Simulation summary

Task: estimate the HSE06 result for O vacancy decorated with 2 H atoms near the amorphous Al₂O₃/amorphous InGa₃Zn₂O₈ interface (1.2 Å into the amorphous Al2O3 from interface 1) (remark: one site in one model; shallow levels aren't counted; the passivant doesn't stay bonded at the defect; includes a wider rearrangement of the stack; its depth differs with its charge).
Answer: thermodynamically stable charge state with E_F at the valence band maximum of amorphous InGa₃Zn₂O₈ 4 e and stable charge state at the CBM of amorphous InGa₃Zn₂O₈ 2 e

Task: estimate the r2SCAN result for V_GaH_3 near the interface of amorphous HfO₂ on amorphous InGa₃Zn₂O₈ (3.0 Å into the amorphous InGa3Zn2O8 from interface 1) (remark: one site in one model; shallow levels aren't counted; includes a wider rearrangement of the stack).
Answer: thermodynamically stable charge state with E_F at the valence band maximum of amorphous InGa₃Zn₂O₈ 3 e and stable charge state at the CBM of amorphous InGa₃Zn₂O₈ 0.00 e